Simulation summary

## orthorhombic Nb₂WMoSe₈ [Pmm2], +1.5% uniaxial strain along [100]
rev-vdW-DF2 results
density of states within about 0.4 eV of the Fermi level: 0.432 states/eV per atom
energy relative to the unstrained cell: 1.803 meV/atom
uniaxial stress, positive in tension: 1.988 GPa

## tetragonal Sn₃SiO₈ [I4̄2m]
rigid-ion Morse (force field) results
lowest optical phonon at the zone centre (negative if imaginary): -61.78 cm⁻¹